A sheet of ScSbSeTe2 was studied in hybrid DFT (HSE06), where its ionization potential (IP) equals 5.43 eV.
Within DFT-PBE, VTaNbC₃ (#156) is found to have a DOS within ~0.4 eV of EF of 0.409 states/eV per atom.
Within DFT-PBEsol, neutral Va_In in ordered In₀.₂₅Ga₀.₇₅P (#160) (32 atoms/cell) (remark: doubtful) is found to have a total magnetic moment per cell of 0.185 Bohr magnetons and a largest local magnetic moment (spin contribution) of 0.050 Bohr magnetons.
Neutral Hᵢ in wurtzite boron monophosphide (#186) (72 atoms/cell) was studied in DFT (LDA) (remark: doubtful: the moment doesn't fit the electron count, so bands are partly filled on this k-mesh), where its total magnetic moment per cell equals 0.555 Bohr magnetons and its largest local magnetic moment (spin contribution) equals 0.079 Bohr magnetons.
Within MS2, a (0001)-oriented surface of low quartz (silicon(IV) oxide) (d_slab = 9.1 Å) is found to have an ionization potential (IP) of 8.55 eV. In the lab, SiO2 (amorphous) shows an ionisation energy of 9.4 eV.
Within DFT (r2SCAN), EuCo₉Si₂ (#141) is found to have a largest local magnetic moment (spin contribution) of 6.429 Bohr magnetons.
tetragonal Fe2B (I4/mcm) was studied in DFT-PBEsol, where its unit-cell edge length a equals 5.008 Å, its lattice constant c equals 4.179 Å, its ρ_calc equals 7.761 g/cm3, its ⟨dNN⟩ equals 2.124 Å and its minimum nearest-neighbour distance equals 2.090 Å. In the lab, it shows a = 5.11, c = 4.249 Å (CuAl2 type) and a density of 7.3 g/cm³ (298 K).
A (0001)-oriented surface of Mg₃Au (#194) (d_slab = 8.5 Å) was studied in DFT-PBE, where its workfunction equals 3.21 eV.